Task: estimate the HISS result for V<sub>2</sub>AlF<sub>9</sub> in P-3m1.
Answer: computed energy gap between occupied and unoccupied states 4.521 eV and largest single-site spin moment (m<sub>max</sub>) 1.665 Bohr magnetons

Q: What does LDA give for Mg2Hg5Te7 in Cm?
A: The computed energy gap between occupied and unoccupied states is 0.071 eV.

Task: estimate the HSE06 result for Mn<sub>Si</sub> in zinc orthosilicate-V in Imma (1 out of 4).
Answer: computed energy gap between occupied and unoccupied states 2.145 eV, total magnetic moment per cell 3 Bohr magnetons and largest single-site spin moment (m<sub>max</sub>) 2.850 Bohr magnetons

Q: What does r2SCAN give for neutral V<sub>Si</sub> (site 4 of 7) in Si<sub>13</sub>C in Imm2 (28-atom host supercell) (remark: doubtful: the moment doesn't fit the electron count, so bands are partly filled on this k-mesh)?
A: The computed energy gap between occupied and unoccupied states is 0.000 eV.

Task: estimate the DD-r²SCANH result for Sb<sub>Se</sub> in PdSe<sub>2</sub>O<sub>5</sub> in C2/c (1 out of 8).
Answer: computed energy gap between occupied and unoccupied states 1.692 eV, total magnetic moment per cell 1 Bohr magnetons and largest single-site spin moment (m<sub>max</sub>) 0.412 Bohr magnetons

Q: What does LDA give for Bi<sub>Ge</sub> (site 4 of 5) in SnGe<sub>5</sub> in P6<sub>3</sub>mc (1 out of 40)?
A: The computed energy gap between occupied and unoccupied states is 0.000 eV.

Q: What does HSE06 give for In<sub>Hg</sub> in Mg<sub>2</sub>Cd<sub>3</sub>HgTe<sub>6</sub> in P3m1 (1 out of 4)?
A: The computed energy gap between occupied and unoccupied states is 0.000 eV.

Task: estimate the vdW-DF3-opt2 result for W<sub>Zn</sub> in zinc telluride (ZnTe) in F-43m (1 out of 16).
Answer: computed energy gap between occupied and unoccupied states 0.108 eV

Q: What does LDA give for Cd substituting for In (site 6 of 6) in In3P2Sb in Cm (1 in 18)?
A: The computed energy gap between occupied and unoccupied states is 0.000 eV.

Task: estimate the HSE06 result for Hf<sub>La</sub> in LiLa<sub>2</sub>FeO<sub>6</sub> in R-3 (1 out of 8) (remark: not the ground state).
Answer: computed energy gap between occupied and unoccupied states 2.070 eV, total magnetic moment per cell 11 Bohr magnetons and largest single-site spin moment (m<sub>max</sub>) 2.808 Bohr magnetons

Task: estimate the PBEsol result for chalcopyrite CGSe.
Answer: computed energy gap between occupied and unoccupied states 0.097 eV

Task: estimate the HSE06 result for neutral Te<sub>Cd</sub> in CdZn<sub>2</sub>STe<sub>2</sub> in C222 (24-atom host supercell).
Answer: computed energy gap between occupied and unoccupied states 0.128 eV

Q: What does mTASK give for In<sub>Cd</sub> (site 4 of 4) in Cd<sub>2</sub>ZnS<sub>2</sub>Te in P3m1 (with 25% indium)?
A: The computed energy gap between occupied and unoccupied states is 0.000 eV.

Task: estimate the HSE06 result for P<sub>C</sub> in RbCN<sub>4</sub>HO in P-1 (1 out of 6).
Answer: computed energy gap between occupied and unoccupied states 2.201 eV, total magnetic moment per cell 1 Bohr magnetons and largest single-site spin moment (m<sub>max</sub>) 0.138 Bohr magnetons

Q: What does HSE06+D3(BJ) give for Sn substituting for S in SO3 in P21/c (1 in 8)?
A: The computed energy gap between occupied and unoccupied states is 3.356 eV, the total magnetic moment per cell is 2 Bohr magnetons and the largest single-site spin moment (m<sub>max</sub>) is 0.768 Bohr magnetons.

Q: What does CAM-B3LYP give for Bi<sub>Si</sub> in Mg<sub>2</sub>GeSiN<sub>4</sub> in Pmn2<sub>1</sub> (1 out of 4)?
A: The computed energy gap between occupied and unoccupied states is 3.815 eV, the total magnetic moment per cell is 1 Bohr magnetons and the largest single-site spin moment (m<sub>max</sub>) is 0.266 Bohr magnetons.